{"formula": "RbNaMg₂As₂", "sg": "P4mm, No. 99", "case": "on the lattice of KNaMg2As2", "xc": "r²SCAN", "total (electronic + ionic) dielectric constant": 13}
{"formula": "GaAlB₃N₅", "sg": "R3m, No. 160", "xc": "r²SCAN", "directional harmonic mean hole mass ⟨1/mh*⟩⁻¹ [m_0]": 0.950}
{"formula": "Sr2CoIrIn4", "sg": "Amm2", "xc": "rev-vdW-DF2", "remark": "doubtful: it includes the strain energy of another functional's geometry", "ΔE_mix vs. Cmcm SrIrIn₂ and Cmcm SrCoIn₂ [meV atom⁻¹]": 4.894}
{"formula": "H₄SnNBr₃", "sg": "R3, No. 146", "xc": "GAM", "E_form [eV per atom]": -0.7}
{"formula": "L12 Ni₃Al", "case": "+3.6% biaxial strain in the (110) plane, other dimensions held", "xc": "HSE", "remark": "without LO-TO splitting", "highest optical phonon frequency at Γ [cm-1]": 302}
{"formula": "SrSn₄S₅", "sg": "Immm, No. 71", "xc": "r²SCAN", "remark": "doubtful", "directional harmonic mean hole mass ⟨1/mh*⟩⁻¹ [m_0]": 0.116}
{"formula": "MnPt", "sg": "Pmma, No. 51", "xc": "GGA-PBEsol", "density ρ [g/cc]": 15.06, "average distance from each atom to its closest neighbor [Å]": 2.642, "lattice parameter along the a axis [Å]": 4.325, "unit-cell parameter b [Å]": 2.739, "c-axis length [Å]": 4.656, "mean Pt-site bond distance (CN = 12) [Å]": 2.697}
{"formula": "YFe₂S₃", "sg": "P3̄m1, No. 164", "xc": "PET-OMat-S (machine-learned potential)", "remark": "not the ground state", "cell volume per atom [Å^3/atom]": 17}